Computed values

baddeleyite (ZrO$_2$), N replacing O, most stable configuration of each charge state | DD-r²SCAN (remark: not checked against measurements) | P$_{min}$ (q = -1, E$_F$ at VBM), lowest principal value of the elastic dipole tensor P$_{ij}$ (P > 0 for expansion): 1.5 eV | intermediate principal double-force moment of the defect (elastic dipole, positive = expansive), charge -1, Fermi level at the top of the valence band: 1.9 eV | highest principal component of the elastic dipole tensor, P$_{max}$ (charge state -1, Fermi level at the valence band maximum, positive for expansion of the host): 6.6 eV
Ge–Ge bond scission by aqueous OH⁻ in GeH(SiH$_3$)$_2$-GeH$_3$ (SiGe cluster model), direct mechanism with no adduct intermediate, 3 additional explicit waters, etchant concentration 1 mol/L | r²SCAN-D4/SMD//B3LYP-D4 (remark: this method missed its lab check) | complexation free energy at 25 °C (reactant complex minus separated reactants): 33.8 kJ/mol | relative Gibbs free energy of transition state 1 at 25 °C (Ge–O bond making, Ge–Ge bond breaking and H transfer, separated reactants = 0): 87.0 kJ/mol | ΔG(separated reactants → intermediate) at 25 °C, with the bond cleaved and a new substituent on the central atom: 87.1 kJ/mol | G$_{rel}$ of the 2nd TS (H transfer, 25 °C, reference: reactants at infinite separation): 101.5 kJ/mol | Gibbs free energy of the product complex relative to the separated reactants at 25 °C: 47.6 kJ/mol
gas-phase dissociative electron attachment e⁻ + nBuOH → CH3CH2CH2CHOH + H⁻, parent molecule: 1-butanol | r²SCAN-D4//ωB97X-D3(BJ) (remark: not checked against measurements) | thermochemical threshold at 0 K: 3.09 eV
the gas-phase dissociation Zr(iPr)(OMe)3⁻ → Zr(OMe)3⁻ + iPr | ωB97M-V//ωB97X-D3(BJ) (remark: not checked against measurements; the ion is at best metastable) | dissociation energy (T = 0 K): 1.97 eV
O$_3$* dissociation to O$_2$* + O* at the (211) surface of iridium | harmonic transition-state theory on rev-vdW-DF2 (remark: this method missed its lab check on barriers; a stray imaginary mode, so a lower structure may lie near; it probably has a faster way to split; no saddle, as the path falls straight to the products) | 200 °C forward rate constant, log10(k/s⁻¹): 12.1 | 300 °C forward rate constant, log10(k/s⁻¹): 12.1 | 400 °C forward rate constant, log10(k/s⁻¹): 12.1
bare Si(100), with buckled dimers (p(2×2)), B atom (bonded to 3 C, and to Si of the surface) of intact adsorbed BMe3, coverage 0.85 per nm² | r²SCAN on r²SCAN+rVV10 geometries (remark: at best metastable, as a reacted form is lower) | ground-state QTAIM charge of B: 1.68 e | Bader charge of B with the core hole (hole charge included): -0.26 e | screening electrons gained by the adsorbate with the core hole (Bader count, which overstates charge transfer): 0.90
a-In–Ga–Zn–O with cation ratio In:Ga:Zn = 10:1:1, O atom (bonded to 2 In, 1 Ga and 1 Zn; 2.43 Å from the defect) at interstitial H (charge -1; as H on metal; nearest metals In at 1.9 Å, In at 1.9 Å, In at 2.4 Å, Zn at 2.7 Å and In at 3.0 Å) | r²SCAN (remark: not checked against measurements; a learned potential made the glass; usually not the lowest form at this charge; without the cell's charged background, about 0.2 eV higher per unit of positive charge; with the core hole its sign may differ) | initial-state O 1s binding energy relative to the average for oxygen in the defect-free film: 0.53 eV | initial-state ΔBE(O 1s) vs. the same atom without the defect: 0.12 eV
a-InGaZnO$_4$ obtained at a quenching rate of 270 K ps⁻¹, In atom (bonded to 6 O; 3.47 Å from the defect) at interstitial H (charge -1; as a hydroxyl; nearest metals Ga at 2.2 Å, In at 2.6 Å, In at 2.6 Å, Zn at 2.9 Å and In at 3.4 Å) | LAK on r²SCAN geometries (remark: such values missed their lab check, which had only other elements; a learned potential made the glass; it may ionize in a larger cell; metals trap two of the electrons, and in HSE06 such forms are almost never as stable as charge +1; the sign means little, as η is near 1) | ¹¹⁵In nuclear quadrupole coupling constant (C_Q): 194 MHz
gas-phase reaction ZnCl(OtBu) → ZnCl(OH) + Me2C=CH2 | ωB97M(2)//PBE0-D3(BJ) (remark: not checked against measurements) | enthalpy of activation, ΔH‡, at T = 298 K for one step: 242.6 kJ/mol
I⁺ fragment ion production via e⁻ + SiH$_2$I → SiH$_2$ + I⁺ + 2e⁻ in the gas phase | PBE0-D3(BJ)//ωB97X-D3(BJ) (remark: not checked against measurements) | thermochemical threshold at 0 K: 12.90 eV
gas-phase dissociative ionization e⁻ + SiH2(NEt2) → SiH(NEt2)⁺ + H + 2 e⁻ | B2GP-PLYP-D3(BJ)//ωB97X-D3(BJ) (remark: not checked against measurements) | thermochemical threshold at 0 K: 9.82 eV
MoO$_2$I⁻ formation by electron attachment to gas-phase MoO$_2$ClI with loss of a neutral chlorine atom | CCSD(T)//ωB97X-D3(BJ) (remark: not checked against measurements; some of this molecule's thresholds have a large triples correction) | thermochemical threshold at 0 K: 1.60 eV
gas-phase reaction CH3CH(CH3)NCHCHO → CH3C(CH3)NCHCHO + H | a collision-limit estimate on PBE0-D3(BJ) with Lindemann falloff (remark: not checked against measurements) | log10(k$_{max}$ / s⁻¹) at 300 °C in 100 Pa N$_2$, with k$_{max}$ an upper bound on the rate constant: -10.0
N on O's site in a stack of monoclinic HfO2(001) between TiN(111) electrodes, 1.1 Å from the electrode's outer plane at interface 1, at a site bonded to 2 Hf + 1 Ti, 6.3×10¹³ per cm² | r²SCAN (remark: one site in one model; the defect moves or rebonds away from this site; not checked against measurements) | E$_{form}$ (E$_F$ = electrode Fermi level, μ referenced to molecular N$_2$ and O$_2$): 2.83 eV
vacant O site near the amorphous HfO$_2$/monolayer WSe$_2$ interface, 4.2 Å from interface 2 in a-HfO$_2$, coordinated by 3 Hf | HSE06+D3(BJ) (remark: one site in one model; shallow levels aren't counted; a nearby site is lower; a lower state of another sort isn't counted; a lower structure may be missing) | lowest-energy charge state when the Fermi level lies at the monolayer WSe$_2$ valence-band edge: 2 e | stable defect charge at E$_C$ − E$_F$ = 0 in 1L WSe$_2$: 0.00 e
scandium-doped wurtzite AlN (33.3% of cation sites), (0001) film, equibiaxial strain -2%, one SQS realization, cell contents Al$_{32}$Sc$_{16}$N$_{48}$ | GGA-PBEsol (remark: not checked against measurements) | ε$_⊥$(0) relative to c at fixed strain: 9.80 | static relative permittivity ε$_r$ along c at constant strain: 12.40